Computed values

With r²SCAN+U shifted to the HSE06 gap, we obtain for GaCoLa2O6 (space group R-3, No. 148) a refractive index at 589 nm (across c) of 2.29 and a refractive index at 589 nm (along c) of 2.25. Calculations on TcCs3H8 (space group I-42m, No. 121) with r²SCAN shifted to the HSE06 gap yield a refractive index at 589 nm (across c) of 1.90 and a refractive index at 589 nm (along c) of 1.87. Calculations on VHf2Ba3O9 (space group C2/m, No. 12) with r²SCAN+U shifted to the HSE06 gap yield a refractive index at 589 nm (at 35° from c) of 2.11, a refractive index at 589 nm (along b) of 2.12 and a refractive index at 589 nm (at 36° from a) of 2.19. Calculations on Ce3Si6N11 (space group P4bm, No. 100) with r²SCAN shifted to the HSE06 gap yield a refractive index at 589 nm (across c) of 2.12 and a refractive index at 589 nm (along c) of 2.04. With r²SCAN+rVV10 shifted to the HSE06 gap, we obtain for Bi2KRbCs4 (space group P-6m2, No. 187) a refractive index at 589 nm (across c) of 1.42 and a refractive index at 589 nm (along c) of 2.48. With r²SCAN+rVV10 shifted to the HSE06 gap, we obtain for CH5BN2S (space group Pnma, No. 62) a refractive index at 589 nm (along a) of 1.98, a refractive index at 589 nm (along b) of 1.63 and a refractive index at 589 nm (along c) of 1.92. With r²SCAN+U shifted to the HSE06 gap, we obtain for magnesium manganese(III) oxide (space group Cc, No. 9) a refractive index at 589 nm (nearly perpendicular to the bc plane) of 2.20, a refractive index at 589 nm (along b) of 2.39 and a refractive index at 589 nm (at 6° from c) of 2.42. With r²SCAN+U shifted to the HSE06 gap, we obtain for KNiInF6 (space group P-31c) a refractive index at 589 nm (across c) of 1.45 and a refractive index at 589 nm (along c) of 1.42.